[HSE06-D3(BJ)//r²SCAN+rVV10] bare Si(001)-2×1 in a supercell containing four dimers, reaction SiHCl3(g) → SiHCl2* + Cl* (dissociative adsorption; the two halves go to the two atoms of one dimer) at whichever two nearby dimer atoms give the lowest path (bare Si and bare Si), 1.18 nm² supercell (remark: not checked against measurements): binding energy before reaction (negative if bound) = -0.54 eV, reaction energy relative to the separated reactants = -2.66 eV
[r²SCAN+rVV10] monoclinic ZrO2(001) ALD starting surface with 7.5 bridging hydroxyls (OH) per nm², reaction O-H* + AlMe2(OiPr) → O-AlMe(OiPr)* + CH4 (first ligand exchange), 1.07 nm² supercell (remark: not checked against measurements): binding energy before reaction (negative if bound) = -2.73 eV, ΔE_rxn from the separated reactants to the separated products = -2.73 eV, reaction energy ΔE, separated reactants → separated products, at the most favorable site found = -4.22 eV, product-complex energy relative to the separated reactants (products adsorbed, not yet desorbed) = -2.91 eV, energy cost of desorbing the gaseous product from the surface = 0.18 eV
[ωB97M-V//r²SCAN+rVV10] β-Si3N4(0001) with 6.0 NH2 and 6.0 NH per nm², reaction N-Hf(NMe2)3* + NH3 → N-Hf(NH2)(NMe2)2* + HNMe2 (co-reactant's ligand exchange; following N-H* + Hf(NMe2)4 → N-Hf(NMe2)3* + HNMe2; the grafted Hf is bonded to one NH and one NH2 of the surface), 1.50 nm² cell (remark: not checked against measurements): binding energy before reaction (negative if bound) = -0.68 eV, ΔE_rxn from the separated reactants to the separated products = 0.19 eV, reaction energy ΔE, separated reactants → separated products, at the most favorable site found = -0.04 eV, product-complex energy relative to the separated reactants (products adsorbed, not yet desorbed) = -0.16 eV, energy cost of desorbing the gaseous product from the surface = 0.35 eV
[r²SCAN+rVV10] α-cristobalite SiO2(101) with 4.9 single silanols per nm², reaction O-SiMe3* + GaMe3 → O-GaMe2* + SiMe4 (inhibitor's displacement; following O-H* + SiMe3(NMe2) → O-SiMe3* + HNMe2; the grafted Si is bonded to one O of the surface), 1.63 nm² cell (remark: not checked against measurements): binding energy before reaction (negative if bound) = -0.86 eV, ΔE_rxn from the separated reactants to the separated products = -0.01 eV, reaction energy ΔE, separated reactants → separated products, at the most favorable site found = -0.21 eV, product-complex energy relative to the separated reactants (products adsorbed, not yet desorbed) = -0.45 eV, energy cost of desorbing the gaseous product from the surface = 0.44 eV